DFT results

Pt2Mo-type Ni2V, (0 1 0) slab, film thickness 8.8 Å by revPBE (remark: doubtful: it includes the strain energy of another functional's geometry) -> γ_surf 2.67 J/m²
GaInAsSb in P3m1, no. 156, (11-20) slab, film thickness 6.5 Å by PET-OMAD-S (machine-learned potential) -> γ_surf 0.36 J/m²
TiSi2-type titanium digermanide, (0 0 1) slab, film thickness 11.0 Å by revPBE (remark: doubtful: it includes the strain energy of another functional's geometry) -> γ_surf 1.37 J/m²
lithium aluminate (LiAlO2) in P41212, no. 92, (0 0 1) slab, film thickness 14.1 Å by GGA-PBEsol -> γ_surf 1.71 J/m²
Hf5C2N3 in R-3m, no. 166, (1 0 0) slab, film thickness 8.3 Å by PET-OMAD-S (machine-learned potential) -> γ_surf 3.70 J/m²
ordered Zr0.5Ti0.5O2 in P2/c, no. 13, (0 0 1) slab, film thickness 10.2 Å by PBE+U -> γ_surf 1.08 J/m²
C49 titanium disilicide, (0 0 1) slab, film thickness 3.6 Å by GGA-PBEsol -> γ_surf 1.96 J/m²
lacunar spinel GaMo4S8 in F-43m, no. 216, (0 0 1) slab, film thickness 9.8 Å by CHGNet 0.3.0 (machine-learned potential) -> γ_surf 0.25 J/m²
ZnCdMg2O4 in R-3m, no. 166, (11-20) slab, film thickness 6.1 Å by PBE+D3(BJ) (remark: doubtful: it includes the strain energy of another functional's geometry) -> γ_surf 1.97 J/m²
IrTiO4 in Cmmm, no. 65, (0 1 0) slab, film thickness 13.0 Å by PET-OMAD-S (machine-learned potential) -> γ_surf 0.88 J/m²
NiFeB2 in Amm2, no. 38, (0 1 0) slab, film thickness 5.7 Å by GGA-PBEsol -> γ_surf 3.29 J/m²
pyrite-type nickel disulfide, (0 0 1) slab, film thickness 11.0 Å by GGA-PBEsol -> γ_surf 0.34 J/m²
WMo in Cmmm, (010) surface, 6.7 Å film by vdW-DF (remark: doubtful: it includes the strain energy of another functional's geometry) -> γ_surf 3.00 J/m²
W2B in I4/mcm, (101) surface, 3.6 Å film by r²SCAN -> γ_surf 3.40 J/m²
osbornite (titanium nitride), (1 1 0) slab, film thickness 10.4 Å by MACE-MPA-0 (machine-learned potential) -> γ_surf 2.58 J/m²
TaSi3C4 in P3m1, (11-20) surface, 4.7 Å film by GGA-PBE (remark: doubtful: it includes the strain energy of another functional's geometry) -> γ_surf 2.27 J/m²
cobalt aluminide (CoAl) in C2/m, no. 12, (0 1 0) slab, film thickness 5.8 Å by GGA-PBE -> γ_surf 2.02 J/m²
fcc nickel, (1 1 1) slab, film thickness 16.2 Å by GGA-PBEsol (remark: doubtful: it includes the strain energy of another functional's geometry) -> γ_surf 2.31 J/m²; vs expt.: Ni (Fm-3m): mean surface energy 1.86 J/m² (in ultra high vacuum or helium)
monoclinic GaAlO3, (1 0 0) slab, film thickness 5.9 Å by GGA-PBEsol -> γ_surf 0.52 J/m²
zinc-blende gallium phosphide, (1 1 0) slab, film thickness 15.6 Å by LDA -> γ_surf 1.01 J/m²; vs expt.: surface energy 1.5 J/m² (single crystal, (110) face, indentation bend fracture)
anatase (titanium dioxide), (1 1 0) slab, film thickness 4.0 Å by GGA-PBEsol -> γ_surf 1.59 J/m²; vs expt.: TiO2 (anatase, I41/amd): mean surface energy 0.7 J/m²
ordered Hf0.5Ti0.5Si in Pmc21, no. 26, (0 1 0) slab, film thickness 15.4 Å by GGA-PBE -> γ_surf 2.36 J/m²
ordered Hf0.8Ti0.2C in C2/m, no. 12, (1 0 0) slab, film thickness 13.9 Å by PET-MAD-S 1.6 (machine-learned potential) -> γ_surf 4.23 J/m²
AlGaInAs3 in P3m1, no. 156, (11-20) slab, film thickness 8.3 Å by SevenNet-l3i5 (machine-learned potential) -> γ_surf 0.50 J/m²
aluminum nitride (AlN) in Fm-3m, no. 225, (1 1 0) slab, film thickness 4.3 Å by GGA-PBE -> γ_surf 3.40 J/m²
GeSi2N4 in P21/m, (001) surface, 13.6 Å film by PBEsol+D3 (remark: doubtful: it includes the strain energy of another functional's geometry) -> γ_surf 2.26 J/m²
TiCoSi in P-62m, (10-10) surface, 5.2 Å film by GGA-PBEsol -> γ_surf 3.16 J/m²
Ni2CoFe in P4mm, no. 99, (1 1 0) slab, film thickness 3.5 Å by MEAM (force field) -> γ_surf 2.01 J/m²
tantalum pentoxide (Ta2O5) in Cmmm, no. 65, (0 1 0) slab, film thickness 19.5 Å by MACE-MPA-0 (machine-learned potential) -> γ_surf 0.69 J/m²
ordered Hf0.5Zr0.5O2 in I41/a, no. 88, (1 1 0) slab, film thickness 7.1 Å by GGA-PBE (remark: doubtful: it includes the strain energy of another functional's geometry) -> γ_surf 1.04 J/m²
CuCoRu2 in Pmmm, no. 47, (1 1 0) slab, film thickness 8.4 Å by GGA-PBEsol (remark: doubtful) -> γ_surf 2.29 J/m²
W6C5 in C2/m, no. 12, (1 1 0) slab, film thickness 8.7 Å by MACE-MPA-0 (machine-learned potential) -> γ_surf 2.52 J/m²